According to GGA-PBEsol, ordered Sc0.5In0.5N (P4/mmm) (remark: doubtful: it includes the strain energy of another functional's geometry) has an energy relative to the Amm2 order of 18.11 meV/atom.

According to RPBE, InAlN2 (Cm) has a hole mass (harmonic mean over directions) of 0.356 m_e.

According to rVV10, a 2D form of Bi2GeSe2Te2 has an energy of formation of -0.15 eV per atom.

According to GGA-PBE, C8Li2Pd3S (R-3m) has an energy of formation of 1.46 eV per atom.

According to optB88-vdW, OsRu (Cmmm) (in the RuFe lattice) has a density of states within about 0.2 eV of the Fermi level of 1.590 states/eV per atom, a mean Fermi velocity of 3.939 10⁵ m/s and a largest spin moment on one atom of 0.000 μB.

At the GGA-PBEsol level, ordered In0.125Al0.875N (P3m1) (ε_biax = -2% in the (10-10) plane) shows a calculated smallest direct gap of 1.442 eV.

According to GGA-PBE, C2NbV (P-6m2) (ε_biax = -1.5% in the (0001) plane) has a net moment of 0.16 μB per atom.

According to GGA-PBE, MnFeNi2 (I-4m2) (remark: not the ground state) has a density of states within about 0.2 eV of the Fermi level of 0.926 states/eV per atom, a mean Fermi velocity of 2.442 10⁵ m/s, a spin polarisation near the Fermi level of -15.75 % and a largest spin moment on one atom of 2.951 μB.

At the GGA-PBEsol level, FeNi (Pmmn) (ε_biax = +2% in the (001) plane) shows a calculated band gap of 0.00 eV.

At the GGA-PBEsol level, PbAl2ZrO6 (P4/mmm) (on the lattice of BaAl2ZrO6) shows a mean distance to the nearest neighbour of 2.002 Å and a mean distance from the Pb site to its 12 nearest neighbours of 2.776 Å.

According to SevenNet-0 (machine-learned potential), ordered Ca0.5Sr0.5TiO3 (Fm-3m) has a longitudinal speed of sound in a polycrystal of 8.297 km/s, a transverse speed of sound in a polycrystal of 4.736 km/s and an elastic Debye temperature of 684.0 K.

According to rigid-ion Morse (force field), O6SnSr2Ti (Fm-3m) (+1% [110] uniaxial strain) has an energy relative to the unstrained cell of 0.941 meV/atom and a uniaxial stress, positive in tension of 2.360 GPa.

At the r2SCAN+D3(BJ) level, BiIr2NbS8 (Pmn21) (-2% biaxial strain in the (001) plane) shows a longest distance from S to its first shell of neighbours of 2.616 Å and a strain normal to the (001) plane of 1.767 %.

According to HSE06@PBE, ordered In0.5Ga0.375Al0.125N (Pm) has a calculated band gap of 1.52 eV.

According to GGA-PBEsol, Co2GdKO6 (P4/mmm) has a volume of 10.5 Å³ per atom.

According to PBE+D3(BJ), ordered Ti0.8Zr0.2S0.4Se1.6 (P-3m1) (at 6 GPa) has a volume of 18.6 Å³ per atom.